{"compound": "gallium monoarsenide", "space_group": "F-43m", "system": "interstitial O at the core of the pure-edge Lomer dislocation with Ga core atoms, Burgers vector 1/2⟨110⟩, line along ⟨110⟩, glide plane (001), core structure: 5/7 ring, one defect per 16.0 Å of line", "method": "r2SCAN", "remark": "this method missed its lab check in Si; may be much too strong, as the cell's other dislocations add to the shear; the crystal between the cell's cores is strongly sheared", "defect–dislocation interaction energy, attraction counted as positive, Fermi energy 0.24 eV above the valence band edge [eV]": 1.63, "defect–dislocation interaction energy, attraction counted as positive, Fermi energy 0.37 eV above the valence band edge [eV]": 1.63}
{"compound": "rutile (titanium(IV) oxide)", "system": "substitutional Re impurity at the Ti site, spin-polarized, total moment 1 μB at charge state +2 and 2 μB at charge state +1, not the lowest-energy structure but a metastable one at charge state +1", "method": "HISS", "remark": "depends on the cell's size; the host also self-traps holes; from an extrapolated curve; such barriers missed their lab check, and real ones can be far lower", "height of the crossing point above the initial-state minimum in the configuration coordinate diagram, hole capture at q = +1 [eV]": 0.62}
{"compound": "CH3OH* → CH3* + OH* on CH2CHCH2-precovered Mo(321) (2.7 CH2CHCH2/nm²)", "system": "1.11 nm² surface supercell", "method": "harmonic transition-state theory on RPBE//rev-vdW-DF2", "remark": "a structure isn't fully relaxed; the reactant is unbound in this method, so this means little", "lg(k_fwd/s⁻¹) at 200 °C": 7.3, "lg(k_fwd/s⁻¹) at 300 °C": 8.6, "lg(k_fwd/s⁻¹) at 400 °C": 9.6}
{"compound": "α-cristobalite SiO2(101) slab bearing 4.9 single silanols (≡Si-OH) per square nanometer of surface", "system": "band of the C-H stretch of CH3 bonded to N (one mode per cell) at the reacting site after the step B-O-H* + Hf(NMe2)4 → B-O-Hf(NMe2)3* + HNMe2 (earlier: BCl3 binds at O-H and loses Cl as HCl, then H2O replaces the grafted group's Cl with OH, releasing HCl (twice)), 1.6 nm² supercell", "method": "r2SCAN+rVV10", "remark": "the product may have lower forms", "average bond length for the stretching mode [angstrom]": 1.099, "Cartesian harmonic force constant k coupling the two atoms along their bond [eV/Å²]": 28.1}
{"compound": "pristine tungsten (110) substrate", "system": "Ti atom (in Cl2Ti; bonded to 2 Cl, and to 4 W of the surface) of the adsorbed product of the step TiCl3* → TiCl2* + Cl* (earlier: TiCl4 dissociates at its bond to Cl), θ = 0.88 nm⁻²", "method": "r2SCAN ΔSCF on r2SCAN+rVV10 geometries", "remark": "its lab check passed, but had no case like this; its calibration, in a metal, may not carry over; the product may have lower forms; less sure for a transition metal in a compound", "Ti 2p3/2 core-level binding energy relative to EF (calibrated against one experimental peak) [eV]": 453.94}
{"compound": "AlN (P63mc) with Sn on 2.78% of the Al sites (1.3×10²¹ cm⁻³)", "system": "periodic array of neutral dopants, at the undoped r2SCAN lattice, no spin-orbit coupling", "method": "HSE06 on r2SCAN geometries", "remark": "not checked against measurements", "mean energy of the majority-spin Sn p level in the conduction band (above the valence band edge) [eV]": 6.09, "bottom of the majority-spin Sn p level in the conduction band (above the valence band edge) [eV]": 5.88, "top of the majority-spin Sn p level in the conduction band (above the valence band edge) [eV]": 6.28, "filling of the majority-spin Sn p level in the conduction band [%]": 0.0, "share on Sn of the majority-spin Sn p level in the conduction band [%]": 33}
{"compound": "hydroxylated α-Al2O3(0001) (15.3 bridging OH/nm²)", "system": "Al atom (in C2H5Al; bonded to 2 C, and to 2 O of the surface) of the adsorbed product of the step O-AlMe2* + O → O-AlMe(CH2)* + OH (earlier: AlMe3 monomer binds at O-H and loses Me as CH4), θ = 0.73 nm⁻²", "method": "HSE06 ΔSCF on r2SCAN+rVV10 geometries", "remark": "its lab check passed, but had no case like this; the product may have lower forms", "EB(Al 2p3/2) − EB(substrate Al 2p3/2) [eV]": -0.22}
{"compound": "amorphous Hf2Si2O5N2 network", "system": "reaction Si-O + HBr → Si-Br + H-O of one molecule with one Si-O bond, selected typical bond: 1.67 Å, target Si coordination: 2 O and 2 N, leaving O coordination: 2 Si, bond angle at that O: 129°, reported for the transition state", "method": "r2SCAN+rVV10", "remark": "a learned potential made the glass; other bonds change too; the highest of 2 saddles", "Bader effective charge of the Si being attacked [e]": 3.14, "Bader charge on the leaving O atom [e]": -1.57, "Bader charge q of the Br from the incoming molecule [e]": -0.44, "net Bader charge on the transferring H [e]": 0.38}